Simulation summary

crystal  space group  theory  remark  energy of mixing from Ba2HfZrO6 and Ba2HfZrS6 in the P4/mmm structure [meV/atom]
Ba4Hf2Zr2S11O  I4/mmm  AM05  doubtful: it includes the strain energy of another functional's geometry  8.512